DFT results

Compound, Space group, System, Functional, Remark, Result
ZrInSn intermetallic, #63, -, HSEsol, -, mean density of states in a window of roughly ±0.2 eV centred on EF 0.423 states/eV per atom
AuGa, Pnma, "(110) surface, 9.3 Å film", r2SCAN+SOC, doubtful, mean density of states in a window of roughly ±0.2 eV centred on EF 0.275 states/eV per atom
Ta3W2Mo2 intermetallic, #2, "(010) face, thickness t = 6.0 Å", HSE06, -, mean density of states in a window of roughly ±0.2 eV centred on EF 0.895 states/eV per atom
Ti8Zn intermetallic, #139, "(100) face, thickness t = 8.6 Å", PBEsol, -, mean density of states in a window of roughly ±0.2 eV centred on EF 1.433 states/eV per atom
zirconium manganese germanide (ZrMnGe), -, "(001) surface slab, ~14 Å thick, indexed on the ordered crystal's axes, outermost Zr replaced by Ta", r2SCAN, -, mean density of states in a window of roughly ±0.2 eV centred on EF 0.516 states/eV per atom; spin polarization near the Fermi level -18.38 %; largest local magnetic moment (spin contribution) 3.408 μB
Ta3Ni4, I4/mmm, "(100) surface, 7.8 Å film", SOGGA, -, mean density of states in a window of roughly ±0.2 eV centred on EF 0.939 states/eV per atom
ordered Hf2.5Ti0.5Rh2, #123, -, HSE06, -, mean density of states in a window of roughly ±0.2 eV centred on EF 0.602 states/eV per atom
Ir, P63/mmc, "(0001) surface, 11.1 Å film", PBEsol, -, mean density of states in a window of roughly ±0.2 eV centred on EF 1.214 states/eV per atom
Ti3CoZn2 intermetallic, #123, -, OFR2, -, mean density of states in a window of roughly ±0.2 eV centred on EF 0.767 states/eV per atom
CoCu2Al3 intermetallic, #156, "(11-20) face, thickness t = 8.2 Å", r2SCAN, -, mean density of states in a window of roughly ±0.2 eV centred on EF 0.460 states/eV per atom; spin polarization near the Fermi level -12.57 %; largest local magnetic moment (spin contribution) 1.618 μB
Ag2CuAl4 intermetallic, #44, "(010) face, thickness t = 7.7 Å", PBEsol, "doubtful: the cells may differ in a second way, such as a distortion that only some of them made, so their differences needn't come from the stated change", mean density of states in a window of roughly ±0.2 eV centred on EF 0.354 states/eV per atom
GeLaNPd, #129, -, r2SCAN+SOC, -, mean density of states in a window of roughly ±0.2 eV centred on EF 0.395 states/eV per atom
CaIrIn4, Pmma, "(001) surface, 7.4 Å film", PBEsol, -, mean density of states in a window of roughly ±0.2 eV centred on EF 0.880 states/eV per atom
Nb6Mo5Ru intermetallic, #71, "(001) face, thickness t = 20.3 Å", rev-vdW-DF2, -, mean density of states in a window of roughly ±0.2 eV centred on EF 0.722 states/eV per atom
HfZrRuRh intermetallic, #216, "(110) face, thickness t = 4.6 Å", r2SCAN, -, mean density of states in a window of roughly ±0.2 eV centred on EF 0.679 states/eV per atom
NbV5W4, P4/mmm, -, N12, -, mean density of states in a window of roughly ±0.2 eV centred on EF 1.052 states/eV per atom
Gd2B3C2, Cmmm, "(010) surface, 13.6 Å film", PBEsol+SOC, -, mean density of states in a window of roughly ±0.2 eV centred on EF 0.384 states/eV per atom; largest local magnetic moment (spin contribution) 6.765 μB; magnitude of the largest atomic orbital magnetic moment 0.039 μB
Cu2In, Cmcm, "(001) surface, 10.7 Å film", BEEF-vdW, -, mean density of states in a window of roughly ±0.2 eV centred on EF 0.325 states/eV per atom
SSc3Se2(100) slab, #71, thickness t = 7.5 Å, N12, -, mean density of states in a window of roughly ±0.2 eV centred on EF 0.690 states/eV per atom
Ta2Pd3, I4/mmm, "(110) surface, 7.9 Å film", TM, -, mean density of states in a window of roughly ±0.2 eV centred on EF 0.981 states/eV per atom
NiAu8 intermetallic, #139, "(001) face, thickness t = 6.0 Å", PBEsol, doubtful, mean density of states in a window of roughly ±0.2 eV centred on EF 0.455 states/eV per atom
NbWMo3 intermetallic, #107, "(110) face, thickness t = 4.5 Å", r2SCAN, -, mean density of states in a window of roughly ±0.2 eV centred on EF 1.031 states/eV per atom
La2Sc intermetallic, -, "(110) surface slab, around 10 Å in thickness", mBEEF, -, mean density of states in a window of roughly ±0.2 eV centred on EF 1.624 states/eV per atom
Sc5PtAu4, P4/mmm, "(110) surface, 9.4 Å film", MGGAC, doubtful, mean density of states in a window of roughly ±0.2 eV centred on EF 0.762 states/eV per atom
tungsten arsenide (W5As4), #87, "(110) face, thickness t = 6.8 Å", HSE06, -, mean density of states in a window of roughly ±0.2 eV centred on EF 0.376 states/eV per atom
Pt2Ag3 intermetallic, -, "(110) surface slab, parent-cubic {210} orientation, with a thickness of about 9 Å", rev-vdW-DF2, -, mean density of states in a window of roughly ±0.2 eV centred on EF 0.588 states/eV per atom
iron aluminum silicide (Fe5AlSi4), #123, "(101) face, thickness t = 10.8 Å", PBEsol, -, mean density of states in a window of roughly ±0.2 eV centred on EF 0.494 states/eV per atom; spin polarization near the Fermi level -8.39 %; largest local magnetic moment (spin contribution) 2.258 μB
Au2CuIn intermetallic, #139, "(100) face, thickness t = 6.3 Å", LDA, -, mean density of states in a window of roughly ±0.2 eV centred on EF 0.324 states/eV per atom
Ca2Pt2GaSn3 intermetallic, #8, -, r2SCAN, -, mean density of states in a window of roughly ±0.2 eV centred on EF 0.302 states/eV per atom; Hill-averaged shear modulus GH 35.54 GPa; Hill Young's modulus EH 91.63 GPa; VRH Poisson's ratio 0.289; longitudinal wave velocity of the polycrystalline aggregate 3.755 km/s; aggregate shear-wave velocity VS 2.045 km/s
LaScPd2 intermetallic, #123, "(110) face, thickness t = 4.8 Å", r2SCAN+SOC, -, mean density of states in a window of roughly ±0.2 eV centred on EF 0.721 states/eV per atom
Pd8Sn intermetallic, #139, -, PBEsol, -, mean density of states in a window of roughly ±0.2 eV centred on EF 1.052 states/eV per atom; Hill-averaged shear modulus GH 52.46 GPa; Hill Young's modulus EH 144.4 GPa; second-order elastic constant C11 292.8 GPa; second-order elastic constant C12 118.9 GPa; second-order elastic constant C13 173.7 GPa
SrCaAg intermetallic, #12, "(001) face, thickness t = 7.2 Å", PBEsol, -, mean density of states in a window of roughly ±0.2 eV centred on EF 0.967 states/eV per atom